At the PBEsol level, lutetium indium gallium nitride (Lu2In3Ga3N8) (space group P3m1, no. 156) shows a ΔH_f of -0.55 eV/atom.

At the HSE06 level, intermetallic TaAg2 (space group Cmcm, no. 63) (remark: doubtful: it includes the strain energy of another functional's geometry) shows a ΔH_f of 0.48 eV/atom.

At the rev-vdW-DF2 level, VWGe2Si2 (space group P4mm) (remark: doubtful: it includes the strain energy of another functional's geometry) shows a ΔH_f of -0.09 eV/atom.

At the BEEF-vdW level, HfTiP (space group P-62m) shows a ΔH_f of -1.08 eV/atom.

At the MACE-MPA-0 (machine-learned potential) level, AgInSe2 (space group R-3m) shows a ΔH_f of -0.35 eV/atom. Measurements on AgInSe2 (I-42d) find a formation enthalpy of -241.8 kJ/mol.

At the HSE06+D3(BJ) level, CoZnI3Br (space group P1) shows a ΔH_f of -0.98 eV/atom.

At the r2SCAN level, thallium sodium titanium telluride (Tl2Na2TiTe4) (space group C222, no. 21) shows a ΔH_f of -0.70 eV/atom.

According to LDA, HfTaB4 (space group P6/mmm) has a ΔH_f of -0.94 eV/atom.

According to LDA, KHI2 (space group C2/c, no. 15) (remark: doubtful: it includes the strain energy of another functional's geometry) has a ΔH_f of -0.99 eV/atom.

According to r2SCAN, ScCuOSe (space group P4/nmm, no. 129) has a ΔH_f of -2.04 eV/atom.

According to r2SCAN+D4, InAl2GaAsBi3 (space group Pm, no. 6) has a ΔH_f of -0.08 eV/atom.

According to HSE06, Ta2Ti2GeSi (space group P4mm) has a ΔH_f of -0.58 eV/atom.

At the r2SCAN level, Zn2OS (space group I-42d, no. 122) shows a ΔH_f of -1.26 eV/atom.

At the SevenNet-l3i5 (machine-learned potential) level, scandium aluminum silicide (ScAl2Si) (space group I4/mmm, no. 139) shows a ΔH_f of -0.40 eV/atom.

According to PBEsol, LaMo2Si2N (space group I4/mmm, no. 139) has a ΔH_f of -0.64 eV/atom.

According to BEEF-vdW, tungsten tantalum titanium carbide (WTaTiC3) (space group P-6, no. 174) has a ΔH_f of -0.14 eV/atom.